DFT results

Calculations on one impact of a neutral 15 eV Ar atom on chlorinated m-HfO₂(1̄11) with 2.3 on-top Cl and 6.9 bridge-site Cl per nm² (incident along the normal, aimed at a point 0.1 Å from the middle of the widest gap between the top atoms, on a line that passes 0.14 Å from O 0.6 Å below the top and 1.89 Å from Hf 0.1 Å below the top, slab at 0 K) with r2SCAN molecular dynamics (remark: not checked against measurements; one trajectory, not a mean) yield an angle of emergence of the backscattered Ar from the normal of 3 degrees and a scattering angle θ of reflected argon (from the direction of incidence) of 177 degrees.